First-principles data

compound; space group; case; functional; enthalpy of formation [eV atom⁻¹]
Cd15SnGe16N32; #1; -; r2SCANh; -0.08
HfTi2PbC2; #194; -; r2SCAN; -0.84
Mn3Pd5CuPb; #12; -; r2SCAN; -0.38
Sr3Ga3Ge2SbO14; P321; -; r2SCAN; -2.37
Pt2ZrIn; P63/mmc; -; r2SCAN; -0.96
CsSc3Th2Se6; #164; -; r2SCAN; -1.78
Hf5AgSn3; P63/mcm; -; r2SCAN; -0.36
CrVO4-type InPO4; -; -; r2SCAN; -2.25
Na13Nb4O17; #2; -; r2SCAN; -2.34
Ta4Ir2N; #227; -; r2SCAN; -0.79
KBa3Hf3O8F3; #129; spin-paired calculation; r2SCAN+rVV10; -3.75
Y10Th5H4O20F6; #12; -; HSE06; -3.58
W2Se3S4; #5; -; r2SCAN+rVV10; -0.57
BeGa2GeN4; Pmn21; -; r2SCAN; -0.69
Cs2La2Te3; R-3m; -; vdW-DF-cx; -1.31
InAlSeS; #46; -; r2SCAN; -0.92